{"formula": "monoclinic As1 S1 Sb1 Te2(010) slab", "sg": "C2/m, monoclinic", "case": "8.1 Å film", "xc": "PET-MAD-S 1.6 (machine-learned potential)", "surface energy [J/m2]": 0.1}
{"formula": "wurtzite magnesium selenide(112̄0) slab", "sg": "P6₃mc, hexagonal", "case": "4.2 Å film", "xc": "PET-OMat-S (machine-learned potential)", "surface energy [J/m2]": 0.4}
{"formula": "tetragonal Ni2 Se2 Tl1(100) slab", "sg": "I4/mmm, tetragonal", "case": "7.6 Å film", "xc": "PBE", "surface energy [J/m2]": 0.4}
{"formula": "rock-salt titanium(IV) carbide(001) slab", "sg": "Fm3̄m, cubic", "case": "8.7 Å film", "xc": "PBE", "surface energy [J/m2]": 1.7, "experiment": "TiC (Fm-3m): mean surface energy = 1.19 J/m² (face)"}